| compound | system | functional | remark | result |
|---|---|---|---|---|
| elementary step Mo(NH)(PF₃)₄* → Mo(NH)(PF₃)₃* + PF₃* on the Mo/N termination of β-Mo₂N(001) | - | harmonic transition-state theory on RPBE//rev-vdW-DF2 | further bonds break past the saddle | log10 k_b (s⁻¹ per site, unit coverages) at 300 °C 2.7 |
| (2×1)-reconstructed Ge(100) surface with one Ge–OH and one Ge–H per dimer, all Ge–OH on the same side of the row | C atom (in C8H24N4Ta; bonded to 3 H and N; one of 8 alike) of the adsorbed product of the step O-H* + Ta(NMe2)5 → O-Ta(NMe2)4* + HNMe2, coverage 0.78 × 10¹⁴ cm⁻² | HSE06 ΔSCF on r2SCAN+rVV10 geometries | not checked against measurements; the product may have lower forms | ΔE_B(C 1s) relative to C bonded to 3 H and N in the free Ta(NMe2)5 molecule -0.46 eV |